Computed values

PtPdTe$_4$ (P2$_1$/c), uniaxial strain ∥ [001]: +1.2%; PBEsol; strain-induced change in total energy: 0.855 meV atom⁻¹; uniaxial stress (tension positive): 0.903 GPa
Cd$_2$ZnTe$_3$ (Cmc2$_1$), +2% biaxial (010) strain at constant perpendicular cell length; SevenNet-0 (machine-learned potential); strain-induced change in total energy: 6.629 meV atom⁻¹; mean biaxial stress (tension positive): 1.497 GPa
Cd4ZnTe5 (Imm2), -3% biaxial strain in the (001) plane; bond-order (force field); strain-induced change in total energy: 9.966 meV atom⁻¹; mean biaxial stress (tension positive): -1.611 GPa
SiC$_4$ (R3m), (0001)-plane biaxial strain: -1%; MACE-MPA-0 (machine-learned potential); strain-induced change in total energy: 3.295 meV atom⁻¹; mean biaxial stress (tension positive): -6.999 GPa
La$_{11}$Ni$_4$In$_9$ (Cmmm), +2.25% shear deformation between [001] and [010]; MACE-MPA-0 (machine-learned potential); strain-induced change in total energy: 1.279 meV atom⁻¹; shear stress component: 0.661 GPa
KNbO3 (P4mm), -1.6% biaxial strain in the (001) plane; PET-OMat-S (machine-learned potential); strain-induced change in total energy: 3.683 meV atom⁻¹; mean biaxial stress (tension positive): -0.518 GPa
wolframite-type scandium tantalate, [100] axis strained by -1.5%, remaining dimensions unchanged; PET-OMat-S (machine-learned potential); strain-induced change in total energy: 2.256 meV atom⁻¹; uniaxial stress (tension positive): -4.028 GPa
Sr$_2$PtO$_2$S$_2$ (Imm2), uniaxial strain ∥ [001]: -0.5%; MACE-MPA-0 (machine-learned potential); strain-induced change in total energy: 0.171 meV atom⁻¹; uniaxial stress (tension positive): -0.555 GPa
GeSi$_5$N$_8$ (Pm), -3.6% biaxial (100) strain at constant perpendicular cell length; PBEsol; strain-induced change in total energy: 52.49 meV atom⁻¹; mean biaxial stress (tension positive): -23.21 GPa
Pb$_2$ZrSnO$_6$ (Cm), (001)-plane biaxial strain: +2.4%; PBEsol; strain-induced change in total energy: 10.97 meV atom⁻¹; mean biaxial stress (tension positive): 5.099 GPa
GaSe (gallium selenide), two-dimensional (2D) nanosheet, uniaxial strain ε$_{xx}$ = +0.5%, x ∥ shortest lattice vector; PW91; strain-induced change in total energy: 0.098 meV atom⁻¹; uniaxial stress (tension positive): 0.326 N/m
PtNi$_3$Al$_4$ (P4/mmm), (100)-plane biaxial strain: +2%; PET-OMat-S (machine-learned potential); strain-induced change in total energy: 3.695 meV atom⁻¹; mean biaxial stress (tension positive): 2.332 GPa
YLuSi$_2$O$_7$ (C2), uniaxial strain ∥ [010]: +1.5%; PBE; strain-induced change in total energy: 1.045 meV atom⁻¹; uniaxial stress (tension positive): 1.728 GPa
Ta$_5$NbN$_3$ (Cm), (001)-plane biaxial strain: +2%; MACE-MPA-0 (machine-learned potential); strain-induced change in total energy: 13.08 meV atom⁻¹; mean biaxial stress (tension positive): 7.635 GPa
CaY (Pm-3m), -3% uniaxial strain along [110]; PET-MAD-S 1.6 (machine-learned potential); strain-induced change in total energy: 1.933 meV atom⁻¹; uniaxial stress (tension positive): -0.470 GPa
Li8HfO6 (R-3), +1.2% biaxial strain in the (11-20) plane; PBEsol; strain-induced change in total energy: 1.466 meV atom⁻¹; mean biaxial stress (tension positive): 2.377 GPa